DFT results

Formula, Symmetry, Case, measured, Theory, Remark, Result
4H-zinc monosulfide, -, -, "a = 3.81, c = 12.45 Å (4H)", DFT-PBEsol, -, lattice parameter a 3.788 Å; unit cell dimension c 12.40 Å
violarite (FeNi2S4), -, -, -, SevenNet-l3i5 (machine-learned potential), -, formation enthalpy -0.4 eV atom⁻¹
tetragonal TiAgAl2, P4/mmm, "neutral Al vacancy defect, 32-site supercell", -, DFT-r2SCAN, -, density of states N(E) averaged over approximately EF ± 0.4 eV 0.474 states/eV per atom
HfPtSi, Pnma, "(010) surface, 7.8 Å film", -, DFT (LDA), -, workfunction 4.5 eV
rhombohedral WSeTe, R3m, "2D form, 1L", -, DFT (LDA), doubtful, VBM depth below vacuum 5.6 eV
Nb2CAs MAX phase, P6_3/mmc, "neutral C vacancy defect, 32-atom host supercell, chemical potentials taken from the elemental phases", -, vdW-DF-cx, doubtful: it includes the strain energy of another functional's geometry, formation energy E_f 2.2 eV
monoclinic As2Se3 (diarsenic triselenide), C2/m, "2D form, 3 monolayers", bulk As2Se3 (amorphous): optical gap = 1.76 eV (Tauc plot), DFT-HSE06, -, calculated VBM–CBM gap 1.2 eV
perovskite potassium trifluoronickelate, -, "K-site Sr, substituted fraction x = 1/6", -, DFT-PBEsol, -, substitution energy -1.9 eV
monoclinic Fe3NiAu4, P2/m, -, -, PET-OMat-S (machine-learned potential), -, mean atomic volume 15 Å³/atom
R8 elemental silicon (10-11) surface, R-3, "film thickness: 5.8 Å, termination: H", -, LAK, doubtful: it includes the strain energy of another functional's geometry, surface formation energy with respect to the bulk and H2 molecules -0.128 J/m²
monoclinic Mo2S2SeTe, Pm, "2D form, 2 monolayers", -, DFT-PBE, doubtful, VBM depth below vacuum 4.3 eV
trigonal C2Si (11-20) surface, P3m1, 7.4 Å thin film, -, MACE-MPA-0 (machine-learned potential), -, surface energy 1.3 J/m²
tetragonal ordered Al0.75Ga0.25Se, I-42m, -, -, DFT-r2SCAN, -, density of states N(E) averaged over approximately EF ± 0.4 eV 0.074 states/eV per atom
beta-zirconium monosilicide (001) surface, -, 9.4 Å thin film, -, DFT-PBE, doubtful: it includes the strain energy of another functional's geometry, surface energy 1.8 J/m²
cubic LiAlH4 (lithium alanate), P-43m, "(110) slab, 5.7 Å thin film", -, DFT (LDA), -, VBM depth below vacuum 7.1 eV
pyrophanite (manganese metatitanate), -, "neutral antisite Mn on the Ti sublattice, 40-site supercell", -, DFT-PBE, -, total spin magnetic moment of the cell 3 μB; max. atomic spin moment ms 4.329 μB
rhombohedral ScInAl2N4 (11-20) surface, R-3m, 6.2 Å thin film, -, DFT-PBE, -, VBM depth below vacuum 4.5 eV
C15 Mg2La, Fd-3m, "neutral Mg interstitial, 24-atom cell, La-rich", -, DFT-r2SCAN, -, formation energy E_f 2.1 eV
monoclinic InGaS3 (010) surface, Cm, 7.7 Å thin film, -, PBE+D3, -, VBM depth below vacuum 6.3 eV
trigonal Pb2MgSeTe2, P3m1, "Pb-site In (next to 6 Te), substituted fraction x = 1/8", -, DFT-HSE06, doubtful, total spin magnetic moment of the cell 0.500 μB; max. atomic spin moment ms 0.124 μB
NbC, F-43m, "(110) surface, 8.6 Å film", NbC (Fm-3m): work function = 3.8 eV, DFT-PBE, -, workfunction 3.9 eV
orthorhombic ScIn2AlN4, Cmmm, "neutral N self-interstitial, 32-site supercell", -, DFT-PBEsol, -, maximum host-atom displacement 0.488 Å
ZrAl3, C2/m, "Sn substituting for Al (site 3 of 3), 1 in 24", -, DFT-PBE, -, substitution energy 0.8 eV
tetragonal CuSnO2 (100) surface, P4/nmm, 3.8 Å thin film, -, DFT-PBE, -, density of states N(E) averaged over approximately EF ± 0.2 eV 0.214 states/eV per atom